compound, symmetry, case, theory, net magnetization [μB/atom]
trigonal CoBi2O6, "P-31m, No. 162", -, DFT (PBEsol), 0.2
cubic CoNi5O8, "F-43m, No. 216", -, mBEEF, 0.8
orthorhombic TiV4, "Fmmm, No. 69", constrained to the TiNb4 lattice, r2SCAN meta-GGA, 0.8
tetragonal K2NiCl4, "I4/mmm, No. 139", -, AM05, 0.1